Computed values

PBEsol gives the band of the Si-As stretch of AsH2 bonded to Si (mixed with the motion of the slab's own bonds; one mode per cell) at the reacting site after the step AsH3(g) → AsH2* + H* (at the two atoms of one dimer (bare Si and bare Ge)) on silicon (001) (clean, 2x1 reconstruction) (cell covering 2.4 square nanometres) (remark: not checked against measurements; the product may have lower forms; less sure, as it couples to atoms that were held; rough, from few k-points) an infrared intensity (per cell, summed over both in-plane directions) of 6.8 km/mol. r2SCAN+rVV10 predicts that a full inhibitor layer of dichlorodimethylsilane (bound by SiMe2Cl2 + H* → SiC2H6Cl* + HCl) on model SiOCH: methylated a-SiO2, 2.8 Si-CH3 nm⁻², 1.4 OH nm⁻² (surface cell area 1.45 nm², 0.7 molecules nm⁻²) (remark: another form might fill its gaps; one patch of a glass that a learned potential made; the slab may have a lower form; this layer may not form) has a highest occupied level of the slab (relative to vacuum) of -7.40 eV and a lowest unoccupied level of the slab (relative to vacuum) of -1.37 eV.